First-principles data

Ba2Zn3In4Sn (P-4m2)
functional: r²SCAN
barium 5p occupation number per atom: 6.0
band center ε_5p − EF of occupied Ba states: -13.82 eV
zinc 3d occupation number per atom: 10
band center ε_3d − EF of occupied Zn states: -7.38 eV
indium 5s occupation number per atom: 1.4
band center ε_5s − EF of occupied In states: -5.41 eV

CsInP2O7 (P21/c)
functional: r²SCAN
cesium 5p occupation number per atom: 6.0
VBM-referenced center of mass of the occupied Cs 5p partial DOS: -5.67 eV
indium 5s occupation number per atom: 0.5
VBM-referenced center of mass of the occupied In 5s partial DOS: -6.60 eV
indium 5p occupation number per atom: 0.8
VBM-referenced center of mass of the occupied In 5p partial DOS: -4.87 eV

monoclinic C₇H₅NO₃S (P2₁/c)
functional: r²SCAN+rVV10
nitrogen 2p occupation number per atom: 4.1
VBM-referenced center of mass of the occupied N 2p partial DOS: -5.13 eV
sulfur 3p occupation number per atom: 1.7
VBM-referenced center of mass of the occupied S 3p partial DOS: -7.06 eV

tetragonal CuCo₃La₂Ge₄ (P-4m2)
functional: r²SCAN
copper 3d occupation number per atom: 9.7
band center ε_3d − EF of occupied Cu states: -3.58 eV
germanium 4s occupation number per atom: 1.4
band center ε_4s − EF of occupied Ge states: -9.05 eV
germanium 4p occupation number per atom: 3.1
band center ε_4p − EF of occupied Ge states: -3.19 eV

Ti5CrRu6 (Immm)
functional: r²SCAN
titanium 3d occupation number per atom: 2.7
band center ε_3d − EF of occupied Ti states: -2.76 eV
chromium 3d occupation number per atom: 4.9
band center ε_3d − EF of occupied Cr states: -2.38 eV
ruthenium 4d occupation number per atom: 7.4
band center ε_4d − EF of occupied Ru states: -3.00 eV

SrZrTaIr2 (I-4m2)
functional: r²SCAN
zirconium 4d occupation number per atom: 3.1
band center ε_4d − EF of occupied Zr states: -2.59 eV
tantalum 5d occupation number per atom: 4.0
band center ε_5d − EF of occupied Ta states: -2.40 eV
iridium 5d occupation number per atom: 8.0
band center ε_5d − EF of occupied Ir states: -3.21 eV

orthorhombic AlZn₂Ir₂NiZr₃ (Amm2)
functional: r²SCAN
zirconium 4d occupation number per atom: 3.2
band center ε_4d − EF of occupied Zr states: -2.61 eV
nickel 3d occupation number per atom: 9.0
band center ε_3d − EF of occupied Ni states: -1.94 eV
iridium 5d occupation number per atom: 8.0
band center ε_5d − EF of occupied Ir states: -3.16 eV

triclinic C₁₀H₁₀Cl₆N₂O₂U (P-1)
functional: r²SCAN+rVV10
nitrogen 2p occupation number per atom: 3.5
VBM-referenced center of mass of the occupied N 2p partial DOS: -6.65 eV
hydrogen 1s occupation number per atom: 0.6
VBM-referenced center of mass of the occupied H 1s partial DOS: -5.99 eV
uranium 6d occupation number per atom: 1.8
VBM-referenced center of mass of the occupied U 6d partial DOS: -2.46 eV

triclinic Ir₂Ni₅W₂ (P-1)
functional: r²SCAN
tungsten 5d occupation number per atom: 5.0
band center ε_5d − EF of occupied W states: -3.54 eV
nickel 3d occupation number per atom: 8.8
band center ε_3d − EF of occupied Ni states: -2.06 eV
iridium 5d occupation number per atom: 7.9
band center ε_5d − EF of occupied Ir states: -3.86 eV

orthorhombic OsCe₃ (Pnma)
functional: r²SCAN
cerium 5d occupation number per atom: 2.3
band center ε_5d − EF of occupied Ce states: -1.72 eV
cerium 4f occupation number per atom: 1.1
band center ε_4f − EF of occupied Ce states: -0.53 eV
osmium 5d occupation number per atom: 6.9
band center ε_5d − EF of occupied Os states: -2.42 eV

tetragonal Co₄Nb₄Si₇ (I4/mmm)
functional: r²SCAN
niobium 4d occupation number per atom: 4.4
band center ε_4d − EF of occupied Nb states: -2.81 eV
cobalt 3d occupation number per atom: 8.0
band center ε_3d − EF of occupied Co states: -2.36 eV
silicon 3p occupation number per atom: 2.8
band center ε_3p − EF of occupied Si states: -4.54 eV

tetragonal Ga₃AuCu₁₂ (P4/mmm)
functional: r²SCAN
copper 3d occupation number per atom: 9.8
band center ε_3d − EF of occupied Cu states: -3.26 eV
gold 5d occupation number per atom: 9.7
band center ε_5d − EF of occupied Au states: -5.23 eV
gallium 4s occupation number per atom: 1.4
band center ε_4s − EF of occupied Ga states: -7.20 eV